{"compound": "substitutional fluorine impurity (F_O) in amorphous In-Ga-Zn-O of composition In:Ga:Zn = 2:3:1", "system": "on a fourfold-coordinated O site with Ga (1.86, 2.06 Å) and In (2.20, 2.23 Å) neighbors in the defect-free host", "method": "HISS", "remark": "a learned potential made the glass; not checked against measurements; one site in one model", "Fermi level, counted upwards from the conduction band minimum, at which the ion takes two electrons and parts into a neutral O vacancy and a distant ion (charge +1) [eV]": 0.01}
{"compound": "substitutional fluorine impurity (F_O) in amorphous In-Ga-Zn-O of composition In:Ga:Zn = 1:3:2", "system": "O site originally coordinated by Ga (1.84 Å), Zn (1.88 Å) and In (2.22 Å)", "method": "DFT (r2SCAN)", "remark": "a learned potential made the glass; not checked against measurements; one site in one model", "Fermi level, counted upwards from the conduction band minimum, at which the ion takes two electrons and parts into a neutral O vacancy and a distant ion (charge +1) [eV]": 0.48}
{"compound": "substitutional F at the O site in amorphous InGaZnO4 quenched at 270 K/ps", "system": "on a fourfold-coordinated O site with Ga (1.90, 2.04 Å) and In (2.12, 2.30 Å) neighbors in the defect-free host", "method": "DD-PBE0", "remark": "a learned potential made the glass; not checked against measurements; one site in one model; includes a lasting rearrangement of the glass", "Fermi level, counted upwards from the conduction band minimum, at which the ion takes two electrons and parts into a neutral O vacancy and a distant ion (charge +1) [eV]": 0.38}
{"compound": "F_O defect in a-Ga-Zn-O (Ga/Zn = 1/1)", "system": "oxygen site, original nearest neighbors: Ga 1.80 Å, Zn 1.85 Å, Zn 1.96 Å", "method": "HSE06 (relaxed in HSE06)", "remark": "a learned potential made the glass; not checked against measurements; one site in one model; includes a lasting rearrangement of the glass", "Fermi level, counted upwards from the conduction band minimum, at which the ion takes two electrons and parts into a neutral O vacancy and a distant ion (charge +1) [eV]": -0.30}